Computed values

Mo(110) surface, no adsorbates or surface termination groups, reaction WF5* → WF4* + F* (further dissociation; following WF6 → WF5* + F*; the grafted W is bonded to four Mo of the surface), 1.12 nm² supercell
functional: rev-vdW-DF2//r2SCAN+rVV10
remark: not checked against measurements
reaction energy: -0.63 eV

H-elimination step cyclo[C(CH₂CH₃)(O)CHCHCHCH]* → cyclo[C(CH₂CH₃)(O)CCHCHCH]* + H* on an Ru(10-15) slab
functional: r2SCAN+rVV10//rev-vdW-DF2
remark: not checked against measurements
reaction energy (each species adsorbed separately): -0.19 eV